First-principles data

Formula  Space group  System  Method  Calculated energy band gap [eV]
Pt8Ag  P-31m  (0001) surface, 6.8 Å film  r2SCAN  0.00